First-principles data

crystal & space group & method & bulk modulus [GPa] \\
\hline
ordered Ta0.5Nb2.5Se4 & Pm & r2SCAN & 78 \\
CsCu3O2 & P-3m1 & r²SCAN+rVV10 & 24 \\
Ta3AuC2 & P-3m1 & r2SCAN & 248 \\
Zr7TiNi8BAs7 & Pm & PBEsol & 178 \\
ZrVCu4 & F-43m & r2SCAN & 146 \\
Hf2Nb4Ge6Sb5Te & P4mm & r2SCAN & 116 \\
InAlO3 & Pna2_1 & r2SCAN & 133 \\
Hg2Ta2O7 & Fd-3m & r2SCAN & 177 \\
Mg2PtGa & P6_3/mmc & r2SCAN & 97 \\
Lu6Mg5Ge5O24 & I-42d & r2SCAN & 157 \\
ZnSiN2 & I-42d & r²SCAN+rVV10 & 221 \\
Ta2WMo2O14 & P-1 & r²SCAN+rVV10 & 34 \\